r2SCAN run on orthorhombic LuYIn2O6 (space group No. 44) finished: theoretical smallest direct gap = 2.800 eV
HSE06@PBE run on vacancy-ordered double perovskite Rb2SnBr6, (001) plane strained biaxially by -0.75% finished: theoretical smallest direct gap = 2.244 eV